First-principles data

- cubic perovskite cesium trifluorostannate: CHGNet 0.3.0 (machine-learned potential) isotropic shear modulus μ (Hill approximation) 11.12 GPa, E_VRH 29.58 GPa, elastic constant C11 58.92 GPa, elastic constant C12 14.19 GPa, elastic constant C44 6.68 GPa, isotropic Poisson ratio (VRH) 0.331
- cerium zirconium sulfide Ce₂ZrS₆ (P3̄m1, #164): SevenNet-0 (machine-learned potential) isotropic shear modulus μ (Hill approximation) 19.58 GPa, E_VRH 54.30 GPa, elastic constant C11 108.8 GPa, elastic constant C12 66.61 GPa, elastic constant C13 70.27 GPa, elastic constant C33 89.87 GPa
- barium diiodide (Fm3̄m, #225): PBEsol isotropic shear modulus μ (Hill approximation) 8.06 GPa, E_VRH 21.58 GPa, elastic constant C11 41.58 GPa, elastic constant C12 12.76 GPa, elastic constant C44 5.35 GPa
- zirconium titanium nitride Zr₂TiN₃ (P2/m, #10): PET-OMAD-S (machine-learned potential) isotropic shear modulus μ (Hill approximation) 135.7 GPa, E_VRH 343.7 GPa, isotropic Poisson ratio (VRH) 0.267, aggregate compressional wave velocity VP 7.893 km s⁻¹, isotropic aggregate VS 4.454 km s⁻¹, elastic Debye temperature θD 662.8 K
- Fe-Co-Pd-Ni compound Fe₂Co₂PdNi (P4/mmm, #123): MACE-MPA-0 (machine-learned potential) isotropic shear modulus μ (Hill approximation) 54.09 GPa, E_VRH 146.5 GPa, elastic constant C11 185.4 GPa, elastic constant C12 166.8 GPa, elastic constant C13 150.2 GPa, elastic constant C33 202.1 GPa
- FeSe (P63mc): PET-OMat-S (machine-learned potential) (remark: not the ground state) isotropic shear modulus μ (Hill approximation) 3.62 GPa, E_VRH 10.50 GPa, relative total energy (P63/mmc phase taken as zero) 90.49 meV atom⁻¹, isotropic Poisson ratio (VRH) 0.448, aggregate compressional wave velocity VP 2.724 km s⁻¹, isotropic aggregate VS 0.833 km s⁻¹
- Fe-Co compound Fe₇Co (P6̄m2, #187): MACE-MPA-0 (machine-learned potential) isotropic shear modulus μ (Hill approximation) 29.40 GPa, E_VRH 68.38 GPa, elastic constant C11 101.1 GPa, elastic constant C12 71.39 GPa, elastic constant C13 -36.59 GPa, elastic constant C33 120.0 GPa
- Ga₃BP₄ (R3m, #160): GFN1-xTB (tight binding) isotropic shear modulus μ (Hill approximation) 40.06 GPa, E_VRH 103.5 GPa, elastic constant C11 131.9 GPa, elastic constant C12 62.57 GPa, elastic constant C13 46.23 GPa, elastic constant C33 174.1 GPa
- Hg4S2SeTe (P3m1): Stillinger-Weber (force field) isotropic shear modulus μ (Hill approximation) 17.96 GPa, E_VRH 48.55 GPa, elastic constant C11 76.49 GPa, elastic constant C12 43.16 GPa, elastic constant C13 41.08 GPa, elastic constant C33 88.12 GPa
- B₂AlN₃ (I4̄m2, #119): MACE-MPA-0 (machine-learned potential) isotropic shear modulus μ (Hill approximation) 176.4 GPa, E_VRH 438.3 GPa, elastic constant C11 600.0 GPa, elastic constant C12 54.71 GPa, elastic constant C13 190.4 GPa, elastic constant C33 480.2 GPa
- indium aluminum oxide InAlO₃ (R32, #155): PBEsol isotropic shear modulus μ (Hill approximation) 90.14 GPa, E_VRH 235.3 GPa, elastic constant C11 355.3 GPa, elastic constant C12 169.8 GPa, elastic constant C13 121.3 GPa
- Mg-Ag compound Mg₃Ag₁₃ (P4mm, #99): PET-OMAD-S (machine-learned potential) isotropic shear modulus μ (Hill approximation) 38.49 GPa, E_VRH 101.7 GPa, elastic constant C11 128.3 GPa, elastic constant C12 76.11 GPa, elastic constant C13 78.50 GPa, elastic constant C33 128.5 GPa
- cobalt zirconium nickel germanide Co₆ZrNiGe₅ (P6̄m2, #187): PET-OMat-S (machine-learned potential) isotropic shear modulus μ (Hill approximation) 81.32 GPa, E_VRH 210.6 GPa, elastic constant C11 274.8 GPa, elastic constant C12 114.5 GPa, elastic constant C13 98.08 GPa, elastic constant C33 376.7 GPa
- GaAl₂BN₄ (P3m1, #156): PET-OMAD-S (machine-learned potential) isotropic shear modulus μ (Hill approximation) 84.94 GPa, E_VRH 225.0 GPa, elastic constant C11 308.8 GPa, elastic constant C12 194.3 GPa, elastic constant C13 113.8 GPa, elastic constant C33 465.2 GPa
- lead metagermanate (Pm3̄m, #221): PBE isotropic shear modulus μ (Hill approximation) 103.6 GPa, E_VRH 256.1 GPa, elastic constant C11 258.2 GPa, elastic constant C12 113.0 GPa, elastic constant C44 131.6 GPa, isotropic Poisson ratio (VRH) 0.235
- AlNbO2Se2 (Cmmm): PET-OMat-S (machine-learned potential) isotropic shear modulus μ (Hill approximation) 32.73 GPa, E_VRH 90.79 GPa, isotropic Poisson ratio (VRH) 0.387, aggregate compressional wave velocity VP 5.738 km s⁻¹, isotropic aggregate VS 2.465 km s⁻¹, elastic Debye temperature θD 329.6 K